Computed values

We ran hybrid DFT (HSE06) on an N vacancy near the Si3N4-on-Si(001) interface after H addition to the defect (2.1 Å into the amorphous Si3N4 from interface 1) (remark: one site in one model; a lower state of another sort isn't counted; includes a wider rearrangement of the stack; the defect moves or rebonds away from this site; not checked against measurements) and found that its binding energy of H referenced to interstitial H (4.3 Å into the amorphous Si3N4), Fermi energy at the VBM of Si, positive = bound is 1.59 eV and its energy gained by binding H, relative to interstitial H 4.3 Å into a-Si3N4, for E_F at the centre of the Si gap is 2.72 eV.